Within r²SCAN+rVV10, Ta(NtBu)(NEt2)3 adsorbed on β-Si3N4(0001) with 6.0 OH and 6.0 NH per nm² (coverage 0.67 per nm², intact) (remark: the surface is metastable, as it has a lower form; at best metastable, as a reacted form is lower in r2SCAN+rVV10) is found to have a shortest H-bond distance r(H···N), surface O-H donor of 1.56 Å, a maximum change in Ta–N bond length upon adsorption of 0.088 Å and a maximum change in C–N bond length upon adsorption of 0.020 Å.
The reaction Si-H* + MoOF4 → Si-F* + MoHOF3 on silicon (100) surface, 2×1 dimer reconstruction, with one hydrogen atom on each dimer atom (at a gas pressure of 10 Pa, in a 1.18 nm² simulation cell) was studied in transition-state theory on optB88-vdW//r²SCAN+rVV10 (remark: r2SCAN+rVV10 missed its lab check on sticking probabilities), where its log10 of the rate constant of the reverse reaction in s⁻¹ at 250 °C equals 6.9 and its log10 of the reaction probability at 250 °C equals -7.1.
An O atom (bonded to 2 Hf at 2.06 to 2.07 Å and 1 Pt at 2.21 Å; 2.3 Å into the amorphous HfO2 from the electrode's outer plane) in a stack of a-HfO2 with Pt(111) top and bottom electrodes was studied in PBEsol ΔSCF on r²SCAN geometries (remark: atoms' shifts narrowly missed their lab check; one small model of the interface; the stack has a lower, rebuilt form; the oxide's binding energies are probably too high), where its O 1s core-level binding energy referenced to E_F and calibrated against one experimental peak equals 529.35 eV.
polar orthorhombic (Pca21) HfO2 with In on 12.5% of the cation sites and Nb on 12.5% of the cation sites (stress-free, one quasi-random Hf24In4Nb4O64 cell, lowest unconstrained path found for polarization reversal in 32 formula units) was studied in HSE06 on r²SCAN+rVV10 geometries (remark: not checked against measurements; the saddle is unconfirmed), where its polarisation switching barrier equals 8.4 meV per formula unit.
An N atom (in C6H18N3Ti; bonded to 2 C and Ti, and to Ru of the surface) of the adsorbed product of the step Ti(NMe2)4 → Ti(NMe2)3* + NMe2* on O(2×2)/Ru(0001) surface with hcp-site O at 1/4 ML coverage (at a coverage of 0.99/nm²) was studied in PBEsol ΔSCF on r²SCAN+rVV10 geometries (remark: its lab check passed, but had no case like this; the product may have lower forms), where its N 1s core-level binding energy relative to E_F (calibrated against one experimental peak) equals 398.33 eV.
Within r²SCAN-D4/SMD//B3LYP-D4, the aqueous cleavage of the Si-N bond of Si(NHSiH3)3-NH2 (a cluster model of silicon nitride) by water (helped by acetic acid) (3 further explicit waters, etchant at 1 mol/L, an alternative to the lowest path found, associative path) (remark: this method missed its lab check; ωB97M-V's Si-N barriers are far below those from measured etch rates) is found to have an activation free energy at 25 °C (largest rise from the reactants or any earlier minimum) of 29.2 kJ mol⁻¹.
Within PBEsol on HSE06 geometries, an N vacancy (charge +1; 3.7 Å into the amorphous Si4O5N2 from the interface; nearest its centre are O at 0.2 Å, Si at 1.7 Å and Si at 1.7 Å) in a stack of (001)Si/Si4O5N2 structure (remark: atoms' shifts narrowly missed their lab check; one small model of the interface; atoms move off their sites) is found to have a defect-induced O 1s XPS binding energy shift in the initial-state approximation for an atom located 2.7 Å from the center of the defect, ranked 3rd of the 3 types there in descending order of value of 0.93 eV, an initial-state O 1s core-electron binding energy shift (ΔCEBE) induced by the defect on one atom lying 2.7 Å from its centre, the 2nd of 3 classes at that radius from highest to lowest value of 1.02 eV, a change in O 1s binding energy on introducing the defect (initial-state model, single-atom value, highest among 3 kinds of site 2.7 Å from the defect centre) of 1.08 eV, a defect-induced initial-state O 1s binding-energy shift averaged over 2 atoms 2.8 Å from the defect center of 0.90 eV, a defect-induced initial-state Si 2p core-level shift for one atom 3.8 Å from the defect center of 0.62 eV and a defect-induced initial-state Si 2p core-level shift for one atom 3.9 Å from the defect center of 0.62 eV.
Within r2SCAN, copper impurity at the CSL Σ9 (221)[1-10] symmetric tilt boundary in fcc rhodium (substitutional at a Rh site 0.6 Å from the GB plane, one solute per 0.87 nm²) (remark: this method missed its lab check) is found to have a segregation energy ΔE_seg from a bulk Rh substitutional site (negative if bound) of -0.09 eV.
Within PBEsol on r²SCAN+rVV10 geometries, Zr-substituted Ruddlesden-Popper Sr2TiO4 (1 Zr on Ti sites per 4 f.u.) (stress-free P4/m structure, axes of the undistorted Ruddlesden-Popper cell, a ≤ b) (remark: this method missed its lab check) is found to have an aa component of the electronic dielectric tensor of 4.88, a bb component of the electronic dielectric tensor of 4.88 and an ε_∞ along c of 4.68.
Within PBEsol, osmium monosilicide (OsSi) in Pm-3m, #221 (remark: not checked against measurements) is found to have a G/A (ballistic) across (001) of 0.454 ×10¹⁵ S/m², a G/A (ballistic) across (110) of 0.484 ×10¹⁵ S/m², a G/A (ballistic) across (111) of 0.499 ×10¹⁵ S/m² and a ballistic conductance per area, mean over all planes of 0.481 ×10¹⁵ S/m².
Within HSE06, a vacancy on the Sn sublattice neighboring interstitial H in rutile tin dioxide (charge -2, spin 1/2, about C1 symmetry, nucleus: Sn with 6 O at 1.94 to 2.13 Å, 2.1 Å from the atom with the most spin) is found to have a N↑ − N↓ in the atom's Voronoi cell of -0.005 electrons, a PAW-sphere s spin population of the atom of -0.004 electrons, a spin-up minus spin-down p occupation in the atom's PAW sphere of -0.007 electrons, an atomic d spin population ρ_d (PAW sphere) of -0.001 electrons and an atomic f spin population ρ_f (PAW sphere) of 0.002 electrons.
Within ωB97M-V//r²SCAN+rVV10, ZrCp(NMe2)3 adsorbed on bare anatase TiO2(101) (coverage 0.52 per nm², intact) (remark: not checked against measurements) is found to have an adsorbate binding energy E_b (more negative = stronger binding) of -1.92 eV.